Simulation summary

beta-InSe in P63/mmc, Lu incorporated on the In sublattice (Lu_{In}), substituted fraction x = 1/16 / HSE06+D3(BJ) / energy of substitution: -1.4 eV